Computed values

Crystal; Space group; System; Method; Result
CMo₂; #164; -; mBEEF; "density of states N(E) averaged over approximately E_F ± 0.2 eV 0.450 states/eV per atom; ⟨v_F⟩ 6.650 10⁵ m/s"
PbPdPt2O6; Cmmm; -; optB88-vdW; density of states N(E) averaged over approximately E_F ± 0.2 eV 0.450 states/eV per atom
TiTaHf₂N₂; #38; at the lattice parameters of Hf₂ZrTiN₂; DFT-LDA; density of states N(E) averaged over approximately E_F ± 0.2 eV 0.443 states/eV per atom
Pt₂TaMg; #123; -; DFT-LDA; "density of states N(E) averaged over approximately E_F ± 0.2 eV 0.367 states/eV per atom; ⟨v_F⟩ 6.592 10⁵ m/s"